DFT results

cubic ordered NaTa0.5Nb0.5O3 [Fm-3m, cubic]; GGA-PBEsol; lowest zone-center optical phonon frequency (negative if imaginary): -120.0 1/cm; mean electronic dielectric constant ε∞: 5.710; directionally averaged long-wavelength refractive index: 2.389; birefringence n∥ − n⊥ relative to the optic axis: 0.000
tetragonal ordered CdS0.5Se0.5 [P-4m2, tetragonal], uniaxially strained by -1% along [100]; GGA-PBE; lowest zone-center optical phonon frequency (negative if imaginary): 46.20 1/cm